First-principles data

r²SCAN+rVV10 predicts that the (101) face of HfO<sub>3</sub>Tl<sub>2</sub> (space group Pnma) has a valence band maximum below the vacuum level of 5.03 eV. r²SCAN predicts that interstitial Ag in PbGaF7 (space group P21) (remark: may include the filling of a band) has a single-atom silver binding energy in the host of 0.87 eV.